an O vacancy with added 2 H near the interface of amorphous Al2O3 on bixbyite In2O3(001) (2.4 Å into the bixbyite In2O3 from interface 1) was studied in HISS (remark: one site in one model; shallow levels aren't counted; the passivant doesn't stay bonded at the defect; a nearby site is lower; a lower state of another sort isn't counted; its depth differs with its charge), where its thermodynamically stable charge state q at EF = Ev of bixbyite In2O3 equals 4 e and its thermodynamically stable charge state q at EF = Ec of bixbyite In2O3 equals 2 e.